Q: What does DFT (PBEsol) give for Ni migration by the vacancy mechanism in W (space group Im-3m) (path: the lowest for long-range travel, on W's site, paired with a vacancy of W)?
A: The migration barrier E_m is 1.59 eV.

Task: estimate the PBEsol on r²SCAN geometries result for vacancy-assisted tantalum migration in Nb₄N₃ (space group I4/mmm) (substituting for Nb, as a complex with a vacant Nb site) (remark: not checked against measurements; activation energies built on it missed their lab check).
Answer: migration barrier within the (001) plane 3.45 eV, E_m (3D), upper bound 4.57 eV and energy of the highest solute–vacancy exchange transition state above the lowest-energy solute–vacancy pair 3.45 eV

Task: estimate the PBEsol on r²SCAN geometries result for palladium hopping between interstitial positions in tantalum diboride (space group P6/mmm) (remark: not checked against measurements).
Answer: migration barrier within the (001) plane 4.22 eV, E_m (3D), upper bound 4.22 eV, transition-state solution energy of Pd, highest saddle, vs. elemental bulk Pd 10.92 eV, E_int − E_min, with E_int for the true interstitial and E_min for the lowest-energy form, on a host site 4.05 eV and diffusion barrier between interstitial sites, excluding paths that rest on a host atom's site 0.16 eV

Q: What does optB86b-vdW on r²SCAN geometries give for vacancy-assisted antimony migration in ScAl (space group Pm-3m) (substituting for Al, as a complex with a vacant Al site) (remark: not checked against measurements; the whole cell distorts, so it may depend on the cell's size; an upper bound; activation energies built on it missed their lab check)?
A: The 3D migration barrier is 2.45 eV and the energy of the highest solute–vacancy exchange transition state above the lowest-energy solute–vacancy pair is 2.01 eV.

Q: What does optB86b-vdW on r²SCAN geometries give for beryllium hopping between interstitial positions in iridium oxide (space group P4₂/mnm) (remark: not checked against measurements)?
A: The energy barrier for migration parallel to [001] is 0.95 eV, the 3D migration barrier is 2.29 eV and the transition-state solution energy of Be, highest saddle, vs. elemental bulk Be is -0.80 eV.

Task: estimate the DFT (PBEsol) result for diffusion of the F interstitial or interstitialcy along the Σ3 (111)[1-10] symmetric tilt grain boundary in rock-salt TiN (remark: not checked against measurements).
Answer: barrier height for diffusive migration along [1-10] 2.38 eV, barrier height for diffusive migration along [11-2] 2.38 eV, lowest-direction migration energy relative to bulk 1.20 eV and migration barrier in the easiest direction minus the bulk's, plus the segregation energy -0.77 eV

Q: What does RPBE give for diffusion of the pair of substitutional Mn and a vacancy on Si sites in bulk fluorite NiSi2 (remark: not checked against measurements)?
A: The migration activation energy is 1.23 eV.

Task: estimate the DFT (PBEsol) result for diffusion of the pair of substitutional Ti and a vacancy on Al sites along the (211) twin boundary in θ-CuAl2 (remark: not checked against measurements; a lower path may exist).
Answer: barrier height for diffusive migration along [01-1] 1.29 eV, in-plane migration barrier perpendicular to [01-1] 1.29 eV, lowest-direction migration energy relative to bulk -0.10 eV and migration barrier in the easiest direction minus the bulk's, plus the segregation energy -0.41 eV